Calculated properties

## Al2CoFe4 (R-3m, No. 166), (0001) slab, d_slab = 11.5 Å
SevenNet-0 (machine-learned potential) results
surface energy γ: 2.7 J/m²

## LaPSe (Pnma)
DFT (LDA) results
remark: doubtful: it includes the strain energy of another functional's geometry
enthalpy of formation: -1.5 eV per atom